DFT results

1. Sn2TiSe5Te (P3m1): LDA+SOC density of states within about 0.2 eV of the Fermi energy 0.314 states/eV per atom
2. CaMnPH (P6_3mc, #186): SevenNet-l3i5 (machine-learned potential) (remark: not the ground state) second-order elastic constant C44 34.43 GPa, Hill-averaged Poisson ratio 0.184, v_L (polycrystal) 5.028 km s⁻¹, aggregate shear-wave velocity V_S 3.127 km s⁻¹, Debye temperature Θ_D from the average sound velocity 407.7 K
3. Pb3SnS4 (Pmm2, #25), +2.4% uniaxial deformation along [010]: rev-vdW-DF2 average volume per atom 26.3 A^3/atom
4. NaBiS2 (R3m, #160): DFT-HSE06 enthalpy of formation -0.73 eV atom⁻¹